DFT results

Crystal, Space group, Method, Result
orthorhombic Mn2B, Fddd, r²SCAN, maximum on-site magnetic moment 2.55 μB; magnetisation μ_0M 0.00 T; magnitude of the spin polarisation P at the Fermi energy 0.00 %; energetic preference for ferromagnetism over the lowest-lying alternative ordering -316 meV per magnetic atom
VNi, "P4/mmm, #123", r²SCAN, ΔH_f -0.18 eV/atom
Cs3CuU4V4O24, "P1, #1", r²SCAN, V/N 17.4 Å³ per atom
ThNiGe, P4/nmm, r²SCAN, V/N 20.1 Å³ per atom
Ba4La8Zn3SnO20, "P2, #3", r2SCAN+U, calculated density 6.68 g/cm³; energy above the convex hull of competing phases 61 meV atom⁻¹
CaNiGa2, Cmcm, r²SCAN, ΔH_f -0.53 eV/atom
MnCoNiGe, "P4/nmm, #129", r²SCAN, rigidity modulus 78 GPa; elastic modulus 205 GPa
Li2Hf3N4(001) surface, "Immm, #71", r²SCAN, vacuum work function 2.48 eV